Simulation summary

r²SCAN+U gives strontium chromite (No. 140) a mean Sr Bader volume of 14.8 Å3, a mean Cr Bader volume of 6.6 Å3 and a mean O Bader volume of 11.4 Å3. HSE06 with spin–orbit coupling gives holes in Sn4GeTe4Se (R3m) a maximum power factor divided by relaxation time at 300 K with a Seebeck coefficient magnitude of at least 100 μV/K of 2.8 ×10¹⁰ W/(m K² s) and a maximum power factor divided by relaxation time at 600 K with a Seebeck coefficient magnitude of at least 100 μV/K of 43 ×10¹⁰ W/(m K² s).